{"formula": "amorphous SiO2 surface with 1.4 free OH/nm²", "case": "etch step (*O)SiF3 + H2O(g) → *OH + SiF3(OH)(g) (H2O breaking the last Si-O back bond; once the site has reacted with 2 HF), Si site with initial Si-F bond lengths of 1.56, 1.57 and 1.58 Å and Si-O of 1.59 Å, cleavage of the 1.59 Å bond, 1.45 nm² surface cell", "xc": "HSE06-D3(BJ)//r2SCAN+rVV10 with a CCSD(T) cluster correction", "remark": "r2SCAN+rVV10 missed its lab check on barriers; a higher saddle may lie on the way; one patch of a glass that a learned potential made; one site of one small amorphous model; the surface is metastable, as it has a lower form", "activation energy from the adsorbed state [eV]": 1.27, "barrier height relative to the separated reactants [eV]": 0.73, "E_a,rev (from adsorbed products) [eV]": 1.05}